Calculated properties

We ran RPBE//r2SCAN+rVV10 on the ligand transfer O* + Hhfac → O-H* + hfac*, which hands hfac to a top Cu atom (originally bonded to 1 O) on bare Cu2O(111) (1.24 nm² cell) (remark: not checked against measurements) and found that its energy of reaction, separated reactants to product is -0.31 eV and its reaction energy (from the separated reactants to the product, in the surface's lowest form found) is -0.04 eV.
When wurtzite AlN with Zn on 16.7% of the cation sites and Si on 16.7% of the cation sites ((0001) film at 0% biaxial strain, one quasi-random Al32Zn8Si8N48 cell) is calculated with HSE06 on r2SCAN+rVV10 geometries (remark: this method missed its lab check), the theoretical band gap E$_{g}$ (counting any defect levels) is 3.97 eV.